Calculated properties

HSE06 hybrid DFT predicts that the B-Mg pair (B$_{\mathrm{C}}$–Mg$_{\mathrm{Si}}$) in 4H-silicon carbide (on the quasi-cubic site of C and the quasi-cubic site of Si, net spin 0 μB at charge -1 and 1 μB at charge -2, in a metastable form at charge -1) (remark: such values missed their lab check) has a luminescence band width at 0 K for capture of an electron by the defect with charge -1 of 0.43 eV and a full width at half maximum of the emission band at 0 K for hole capture at charge -2 of 0.40 eV.
HSE06-D3(BJ)//r2SCAN+rVV10 gives the etch step (*O)SiF2(CH3) + H2O(g) → *OH + SiF2(CH3)(OH)(g) (H2O breaking the last Si-O back bond) on single-silanol-terminated (101) surface of α-cristobalite SiO$_{2}$ with a hydroxyl density of 4.9 nm⁻² (1.63 nm² cell) a calculated band gap of the thin slab before the reaction step, including surface states of 7.76 eV, a HOMO level of the slab before the etch step (E$_{vac}$ = 0) of -9.04 eV, a slab conduction band minimum (CBM) including surface states, relative to vacuum, before reaction of -1.28 eV, a calculated E$_{gap}$ (thin slab, incl. surface states, TS) of 7.26 eV, a calculated HOMO–LUMO gap of the thin slab after the step (including surface states, any gaseous product removed) of 7.76 eV and a slab HOMO energy vs. vacuum after reaction, with any gas-phase product removed of -9.22 eV.